YPtAuZn [R3m] / r²SCAN / Y-4d N(EF) per eV per Y atom: 0.74 / Pt-5d N(EF) per eV per Pt atom: 0.17 / Au-5d N(EF) per eV per Au atom: 0.054 / Zn-3d N(EF) per eV per Zn atom: 0.009
lithium rhodium oxide (Li₃RhO₄) [C2/m] / r2SCAN + spin-orbit coupling / local orbital moment on Rh with [1 0 −0.97] as the spin quantisation axis: 0.035 Bohr magnetons / μ_orb of Rh (spins ∥ b): 0.041 Bohr magnetons
Ag₂InTeSe₄ [I-4m2] / r²SCAN / plasma frequency: 4.47 eV / Fermi velocity vF (rms): 7.67 ×10⁵ m/s / λ × ρ0: 22.8 ×10⁻¹⁶ Ω m² / lowest free-carrier plasma energy: 1.50 eV / Drude plasma energy (maximum over directions): 5.37 eV / product of bulk resistivity and mean free path (ρ0λ) along the optimal axis: 16.2 ×10⁻¹⁶ Ω m²
C15H18FeLiN [P-1], 57Fe Mössbauer spectrum / r2SCAN+rVV10 / iron isomer shift referenced to α-Fe foil: 0.39 mm/s / quadrupole splitting (QS) at the Fe site: 1.84 mm/s / EFG tensor eigenvalue Vzz for Fe: 10.9 ×10²¹ V/m² / EFG asymmetry (Fe): 0.25